Q: What does rev-vdW-DF2 give for the reaction Ru(tmm)(CO)3* → Ru(CO)3* + tmm* on Ru(0001) precovered with 3.8 NH per nm² (1.59 nm² cell, tmm: trimethylenemethane) (remark: the barrier may be too high, as the path starts above the reactants' lowest state; DFT didn't follow the whole path)?
A: The length of the breaking Ru-C bond in the transition state is 2.19 Å, the magnitude of the TS imaginary frequency with the slab atoms held fixed is 127 1/cm, the q_ads(TS), net Bader charge is -1.21 e and the ZPE correction to the forward barrier is -0.04 eV.

Task: estimate the rev-vdW-DF2 result for the reaction Ru(tmm)(CO)3* → Ru(tmm)(CO)2* + CO* on Al-terminated RuAl(100) (tmm: trimethylenemethane) (remark: DFT didn't follow the whole path).
Answer: length of the breaking Ru-C bond in the transition state 2.58 Å, magnitude of the TS imaginary frequency with the slab atoms held fixed 38 1/cm, q_ads(TS), net Bader charge -3.19 e and ZPE correction to the forward barrier -0.04 eV

Q: What does rev-vdW-DF2 give for the reaction Ru(tmm)(CO)3* → Ru(tmm)(CO)2* + CO* on Ru/Si-terminated CsCl-type RuSi(110) (tmm: trimethylenemethane) (remark: the saddle is mainly another motion than the bond's breaking)?
A: The length of the breaking Ru-C bond in the transition state is 1.93 Å, the magnitude of the TS imaginary frequency with the slab atoms held fixed is 24 1/cm, the q_ads(TS), net Bader charge is -0.30 e and the ZPE correction to the forward barrier is -0.03 eV.